First-principles data

AMSET (on r²SCAN's bands) run on La3CuSnSe7 [P63] finished: electron mobility μ_n in the solar cell = 13.8 cm² V⁻¹ s⁻¹, μ_p in the cell = 8.7 cm² V⁻¹ s⁻¹
DFT-r2SCAN run on Fe3NiSi [R3m] finished: density ρ = 7.54 g/cc, E_compound − E_competing phases = 17 meV atom⁻¹, cohesion energy = 4.90 eV/atom, DOS(E_F) = 0.35 per eV per atom
DFT-r2SCAN run on MnNi2 [I4_1/amd], (116) surface plane finished: work function = 4.57 eV
DFT-r2SCAN run on NdCo12B6 [R-3m], (11-23) surface plane finished: surface energy σ = 2.58 J/m^2